Simulation summary

[transition-state theory on ωB97M-V//r²SCAN+rVV10] amorphous SiO2 with 4.1 OH per nm², reaction O-H* + Hf(NMe2)4 → O-Hf(NMe2)3* + HNMe2 (Hf(NMe2)4 = tetrakis(dimethylamido)hafnium) at a full inhibitor layer of butyltrihydroxysilane (bound by Si(nBu)(OH)3 + H* → SiC4H11O2* + H2O; 2.8 per nm²), less one molecule per cell,, 1.45 nm² cell, gas at 10 Pa (remark: not checked against measurements; from a constrained structure, not a true saddle; one patch of a glass that a learned potential made; the slab has a lower form; with estimated vibrations): log10 kr (reverse reaction, kr in s⁻¹) at 250 °C = 0.3, log10 of the probability of reaction per gas-surface collision at 250 °C = 0.0
[transition-state theory on optB88-vdW//r²SCAN+rVV10] clean W(110), reaction HfCp(NMe2)3 → C11H22HfN3* + H* (by C-H scission; HfCp(NMe2)3 = (cyclopentadienyl)tris(dimethylamido)hafnium) at a full inhibitor layer of benzenethiol (bound by PhSH → C6H5* + S* + ½ H2; 2.0 per nm²), A = 1.48 nm², P = 10 Pa (remark: not checked against measurements; a product has no bond to the surface, and might desorb; with estimated vibrations): log10 kr (reverse reaction, kr in s⁻¹) at 250 °C = 9.6
[transition-state theory on HSE06-D3(BJ)//r²SCAN+rVV10] hydroxylated monoclinic ZrO2(-111) facet bearing 4.5 bridging OH groups per square nanometer, reaction O-H* + HfCp2Cl2 → O-Hf(C5H5)Cl2* + CpH (HfCp2Cl2 = dichlorobis(cyclopentadienyl)hafnium), A = 1.33 nm², P = 10 Pa (remark: r2SCAN+rVV10 missed its lab check on sticking probabilities; a higher saddle may lie on the way; a lower path may exist; other bonds change too; with estimated vibrations): log10 kr (reverse reaction, kr in s⁻¹) at 250 °C = 8.8, log10 of the probability of reaction per gas-surface collision at 250 °C = 0.0
[transition-state theory on rev-vdW-DF2//r²SCAN+rVV10] clean Ru(0001), reaction MoCl5 → MoCl4* + Cl* at a full inhibitor layer of aniline (bound by aniline → C6H6N* + ½ H2; 1.9 per nm²), less one molecule per cell,, A = 1.57 nm², P = 10 Pa (remark: not checked against measurements; an unconfirmed saddle; its electronic state is in doubt; other bonds change too; with estimated vibrations): log10 kr (reverse reaction, kr in s⁻¹) at 400 °C = 8.1
[transition-state theory on optB88-vdW//r²SCAN+rVV10] clean Mo(110), reaction [C6H5N]H* + InMe3 → [C6H5N]InMe2* + CH4 (InMe3 = trimethylindium) at a full inhibitor layer of aniline (bound by aniline → C6H6N* + ½ H2; 2.6 per nm²), A = 1.54 nm², P = 10 Pa (remark: not checked against measurements; with estimated vibrations): log10 kr (reverse reaction, kr in s⁻¹) at 250 °C = -3.0, log10 of the probability of reaction per gas-surface collision at 250 °C = -11.7
[transition-state theory on r²SCAN+rVV10] bare TiN(100), reaction Mo(C6H6)2 → C12H11Mo* + H* (by C-H scission, on the surface's metal atoms) at a full inhibitor layer of aniline (bound by aniline → C6H6N* + ½ H2; 4.5 per nm²), 1.78 nm² cell, gas at 10 Pa (remark: not checked against measurements; a spectator ligand has slipped on or left its metal; other bonds change too; with estimated vibrations): log10 kr (reverse reaction, kr in s⁻¹) at 250 °C = 12.2
[transition-state theory on optB88-vdW//r²SCAN+rVV10] Cu2O(100) with 5.6 bridging OH per nm² (a model of copper's native oxide), reaction HfCl4 → HfCl3* + Cl* at a full inhibitor layer of ethanol (bound by EtOH + OH* → C2H5O* + H2O; 5.6 per nm²), less one molecule per cell,, 1.43 nm² cell, gas at 10 Pa (remark: not checked against measurements; a higher saddle may lie on the way; a product has no bond to the surface, and might desorb; with estimated vibrations): log10 kr (reverse reaction, kr in s⁻¹) at 250 °C = 2.8
[transition-state theory on optB88-vdW//r²SCAN+rVV10] bare Cu(111), reaction MoCl5 → MoCl4* + Cl* at a full inhibitor layer of 3-hexyne (bound by hexyne → C6H9* + ½ H2; 2.7 per nm²), 1.48 nm² cell, gas at 10 Pa (remark: not checked against measurements; from a constrained structure, not a true saddle; the inhibitors move aside, over an unknown barrier; with estimated vibrations): log10 kr (reverse reaction, kr in s⁻¹) at 400 °C = 12.0, base-10 logarithm of the per-site forward rate in s⁻¹ at 400 °C, assuming no reverse reaction = 4.1